Simulation summary

Q: What does HSE06 give for substitutional tungsten (W_Zn) with additional hydrogen near the a-Al2O3/a-InGaZn4O7 heterointerface (at a depth of 0.0 Å in amorphous Al2O3 from interface 1) (remark: one site in one model; the passivant doesn't stay bonded at the defect; its depth differs with its charge; not checked against measurements)?
A: The binding energy (positive if bound) relative to interstitial H 6.9 Å into the amorphous InGaZn4O7 (Fermi level at the VBM of amorphous InGaZn4O7) is -0.89 eV, the binding energy (positive if bound) relative to interstitial H 6.9 Å into the amorphous InGaZn4O7 (Fermi level at mid-gap of amorphous InGaZn4O7) is -0.89 eV and the binding energy (positive if bound) relative to interstitial H 6.9 Å into the amorphous InGaZn4O7 (Fermi level at the CBM of amorphous InGaZn4O7) is -0.53 eV.